First-principles data

| Formula | Symmetry | System | Functional | Formation enthalpy [eV atom⁻¹] | expt. |
|---|---|---|---|---|---|
| Ti5Sn2N3 | R-3m | - | r2SCAN+rVV10 | -1.37 | - |
| MgTi2Ir3 | P-3m1 | - | r2SCAN | -0.85 | - |
| CaPbO3 | P-1 | - | r2SCAN | -1.91 | - |
| MgB2O4 (magnesium metaborate) | C2/c | - | r2SCAN | -2.72 | - |
| In7WSe20 | P1 | - | r2SCAN+rVV10 | -0.34 | - |
| Hf3Co | Cmcm | - | r2SCAN | -0.16 | - |
| TaNi3 | Pmmn | - | r2SCAN | -0.33 | - |
| ScTi2O5 | C2/c | - | r2SCAN | -3.43 | - |
| BaPtIn6 | P4/mmm | - | r2SCAN | -0.53 | - |
| CaNi4Sn2 | I4/mcm | - | r2SCAN | -0.31 | - |
| BiRhS | P213 | - | r2SCAN+rVV10 | -0.52 | - |
| ScZr2NbC4 | Cmmm | - | r2SCAN | -0.86 | - |
| ScIn | I41/amd | - | r2SCAN | -0.44 | - |
| orthorhombic yttrium molybdate | Pbcn | - | r2SCAN | -2.72 | - |
| Cu2ZnSnTe3Se | Cm | - | r2SCAN+rVV10 | -0.29 | - |
| LaNi3 | R-3m | - | r2SCAN | -0.26 | formation enthalpy = -84.1 kJ/mol |
| Ra3SiO | Pnma | - | HSE06 | -1.05 | - |
| LiBiBr4 | P2/c | - | r2SCAN+rVV10 | -1.10 | - |
| CsMgTl11 | C2/m | - | r2SCAN+rVV10 | -0.04 | - |
| ordered HgTe0.2Se0.8 | P3m1 | - | r2SCAN+rVV10 | -0.20 | - |
| UNi8 | I4/mmm | - | r2SCAN | -0.09 | - |
| FePd7 | Fm-3m | - | r2SCAN | -0.07 | - |
| HfRe2 | P63/mmc | - | r2SCAN | -0.45 | - |
| Ba4IrO6 | R-3c | - | r2SCAN+rVV10 | -2.45 | - |
| ordered Mg0.2Zn0.8S | P3m1 | - | r2SCAN | -1.11 | - |
| La4Ge3 | I-43d | - | r2SCAN+rVV10 | -0.98 | - |
| Sr6Cd5 | Immm | - | r2SCAN | -0.28 | - |
| Ni3Ru2 | Cmcm | - | r2SCAN | 0.13 | - |
| diyttrium carbide electride | R-3m | ISPIN = 1 | r2SCAN | -0.41 | - |
| KDyTe2 | R-3m | - | HSE06+D3 | -1.63 | - |
| RbHf2Sb3O12 | R-3c | - | PBE0 | -2.07 | - |
| Sr8Bi11AsO38 | P2 | - | r2SCANh | -1.58 | - |